With isotropic Eliashberg theory in r2SCAN, we obtain for orthorhombic Sc₅Ga₂O₂ [Imma] a Tc from the isotropic Eliashberg equations using r2SCAN with any SOC correction applied of 0.2 K.

With HSE06, we obtain for triclinic TlTeI₃ [P1] an average volume per atom of 46 Å³ per atom.